Computed values

When KCuO [I4/mmm] is calculated with HSE, the net spin moment is 0.0 μB per atom.
When SbVZr [P-3m1, #164] is calculated with r²SCAN, the net spin moment is 0.0 μB per atom.